First-principles data

ωB97M-V//ωB97X-D3(BJ) run on the reactant complex of the gas-phase protolysis Sc(N(CH3)2)3 + HCOOH → Sc(N(CH3)2)2(HCOO) + HN(CH3)2, singlet (remark: not checked against measurements) finished: H − H(separated reactants) at 298 K = -62.8 kJ/mol
hybrid DFT (HSE06) run on wurtzite gallium mononitride (space group P6_3mc, #186), nearest-neighbor Sn_Ga–Mn_Ga pair, charge 0, spin 5/2, about C1 symmetry, nucleus: Ga with 4 N at 1.90 to 1.98 Å, 3.23 Å from the atom with the most spin, the higher in isotropic coupling's size of 2 such (remark: the isotropic part lacks core polarization) finished: gallium-69 hyperfine parameter along the principal axis of weakest coupling = 9.04 MHz, middle principal value of A(⁶⁹Ga) by magnitude = 9.80 MHz, gallium-69 hyperfine parameter along the principal axis of strongest coupling = 11.2 MHz
LC-ωPBE-D3(BJ)/SMD//B3LYP-D4 run on Si-O bond cleavage in Si(OH)2-O of ring Si(OH)2O(SiH2O)4 by H3PO4 with H3O⁺ in water (SiO2 cluster model), extra explicit H2O: 3, etchant: 1 mol/L, preassociated, mechanism: associative (remark: this method missed its lab check; in ωB97M-V/SMD it lies below a neighboring minimum, so is no barrier from that side; the vibrations don't confirm a saddle) finished: ΔG‡ for Si-O bond cleavage via TS3 measured from the separated reactants at 25 °C = 59.6 kJ/mol
hybrid DFT (HSE06) run on rutile SnO2 (space group P42/mnm), Os on Sn's site, in its lowest form at each charge (remark: not checked against measurements) finished: relaxation volume in charge state 0 = -3.6 Å^3
RPBE//r2SCAN+rVV10 run on amorphous Ta2O5 with 4.7 OH/nm², reaction O-H* + O-Ta(NtBu)(NEt2)2* → (O)2Ta(NtBu)(NEt2)* + HNEt2 (later ligand exchange; following O-H* + Ta(NtBu)(NEt2)3 → O-Ta(NtBu)(NEt2)2* + HNEt2; the grafted Ta is bonded to one O of the surface), 1.27 nm² slab cell (remark: r2SCAN+rVV10 missed its lab check on barriers; may be largely strain; one patch of a glass that a learned potential made; other bonds change too; the starting surface has a lower form) finished: E_a = 0.53 eV, reverse barrier from the adsorbed products = 0.18 eV, overall activation energy, largest rise from any state to a later one, with desorption included = 0.53 eV
DFT (r2SCAN) run on Ti substituting for W at the coincidence interface of tetragonal WSi2(110) with Ti-terminated TiN(111), solute at the most compressed of the W sites, 0.71 nm² of interface per solute, matching 4:9 surface unit cells, rotated 0.2°, TiN at 1.2% and 0.4% strain (remark: not checked against measurements; an idealized interface, with no sites tried inside the TiN) finished: energy of the segregated solute minus that of the solute on a substitutional site in bulk WSi2 = 0.03 eV
r2SCAN+rVV10 run on shorted capacitor of wurtzite Al0.67Sc0.33N (0001) on Pt(111) and under Zr-ended ZrN(111), 8 cation planes thick, ordered alloy with zigzag chains of the rarer cation, fcc Pt and rock-salt ZrN strained to fit the film, abrupt single-domain model, polarized toward the top interface, at the interface that the polarization points away from (remark: not checked against measurements) finished: area-normalised count of contacts from film nitrogen to electrode platinum = 10.9 per nm², shortest contact distance between film N and electrode Pt atoms = 2.10 angstrom, average contact length d_avg from nitrogen in the film to platinum in the electrode = 2.14 angstrom, area-normalised count of contacts from film scandium to electrode platinum = 14.5 per nm², shortest contact distance between film Sc and electrode Pt atoms = 2.64 angstrom, average contact length d_avg from scandium in the film to platinum in the electrode = 3.29 angstrom
r2SCAN on r2SCAN+rVV10 geometries run on β-Si3N4(10-10) with 4.5 NH2 and 4.5 NH per nm², C atom (bonded to 3 H and Al; C-Al 1.98 Å) of intact adsorbed AlMe2Cl, coverage 0.76 per nm² finished: initial-state Bader charge of C (no core hole) = -0.60 e, Bader charge of C with the core hole (hole charge included) = -1.36 e, increase in the adsorbate's Bader electron population with the core hole (an overestimate of the charge transfer) = 0.09